ZrTiSi2 (space group Pmn21) was studied in LDA, where its mean density of states in a window of roughly ±0.2 eV centred on EF equals 0.308 states/eV per atom.